Computed values

a parallel bilayer of SnSe2 on ZrSe2 in AbC CaB stacking, sites lettered from the bottom, anions in capitals, strained to a common lattice by DFT (LDA) (remark: not checked against measurements) -> ΔE_stack vs. AbC AbC 91.37 meV per unit cell, vdW gap d_vdW (atomic plane to atomic plane) 3.510 Å, dipole potential step (upper vacuum relative to lower vacuum) 183.5 mV
parallel bilayer of PtS2 with its upper layer shifted 5/6 of the cell's long diagonal from AbC CaB stacking, sites lettered from the bottom, anions in capitals, AbC AbC is at 1/3 by r²SCAN+rVV10 (remark: not checked against measurements) -> ΔE_stack vs. AbC AbC 70.48 meV per unit cell, vdW gap d_vdW (atomic plane to atomic plane) 3.421 Å
a parallel bilayer of SnS2 on ZrS2 with its upper layer shifted 5/12 of the cell's long diagonal from AbC CaB stacking, sites lettered from the bottom, anions in capitals, strained to a common lattice, AbC AbC is at 1/3 by r²SCAN+rVV10 (remark: not checked against measurements) -> ΔE_stack vs. AbC AbC 10.16 meV per unit cell, vdW gap d_vdW (atomic plane to atomic plane) 3.085 Å, dipole potential step (upper vacuum relative to lower vacuum) 5.2 mV
a parallel bilayer of SnS2 on HfS2 midway between AbC AbC and AbC BcA stacking, sites lettered from the bottom, anions in capitals, strained to a common lattice by optB86b-vdW (remark: not checked against measurements; sensitive to the choice of valence shells) -> ΔE_stack vs. AbC AbC 21.50 meV per unit cell, vdW gap d_vdW (atomic plane to atomic plane) 3.103 Å
parallel bilayer of PtS2 on HfS2 midway between AbC AbC and AbC BcA stacking, stacking sequence read from the bottom up, capital letters denote anions, lattice-matched by strain by DFT (LDA) (remark: not checked against measurements) -> ΔE_stack vs. AbC AbC 42.99 meV per unit cell, vdW gap d_vdW (atomic plane to atomic plane) 2.915 Å, dipole potential step (upper vacuum relative to lower vacuum) -19.6 mV
parallel bilayer of SnS2 midway between AbC AbC and AbC BcA stacking, registry given bottom first, anions in caps by r²SCAN+rVV10 (remark: not checked against measurements) -> ΔE_stack vs. AbC AbC 18.81 meV per unit cell, vdW gap d_vdW (atomic plane to atomic plane) 3.220 Å
parallel bilayer of SnSe2 on HfSe2 in AbC CaB stacking, stacking sequence read from the bottom up, capital letters denote anions, lattice-matched by strain by DFT (LDA) (remark: not checked against measurements) -> ΔE_stack vs. AbC AbC 83.41 meV per unit cell, vdW gap d_vdW (atomic plane to atomic plane) 3.558 Å, dipole potential step (upper vacuum relative to lower vacuum) 120.6 mV
parallel bilayer of SnSe2 with its upper layer shifted 1/6 of the cell's long diagonal from AbC CaB stacking, sites lettered from the bottom, anions in capitals, AbC AbC is at 1/3 by r²SCAN+rVV10 (remark: not checked against measurements) -> ΔE_stack vs. AbC AbC 55.76 meV per unit cell, vdW gap d_vdW (atomic plane to atomic plane) 3.560 Å
parallel bilayer of HfS2 on ZrS2 with its upper layer shifted 5/12 of the cell's long diagonal from AbC CaB stacking, sites lettered from the bottom, anions in capitals, strained to a common lattice, AbC AbC is at 1/3 by r²SCAN+rVV10 (remark: not checked against measurements) -> ΔE_stack vs. AbC AbC 10.93 meV per unit cell, vdW gap d_vdW (atomic plane to atomic plane) 3.079 Å, dipole potential step (upper vacuum relative to lower vacuum) 24.3 mV
parallel bilayer of PtSe2 with its upper layer shifted 5/6 of the cell's long diagonal from AbC CaB stacking, sites lettered from the bottom, anions in capitals, AbC AbC is at 1/3 by r²SCAN+rVV10 (remark: not checked against measurements) -> ΔE_stack vs. AbC AbC 70.58 meV per unit cell, vdW gap d_vdW (atomic plane to atomic plane) 3.506 Å
bilayer van der Waals heterostructure of PtSe2 on HfSe2 with parallel AbC BcA stacking, stacking sequence read from the bottom up, capital letters denote anions, lattice-matched by strain by optB86b-vdW (remark: not checked against measurements; sensitive to the choice of valence shells) -> ΔE_stack vs. AbC AbC 29.63 meV per unit cell, vdW gap d_vdW (atomic plane to atomic plane) 3.118 Å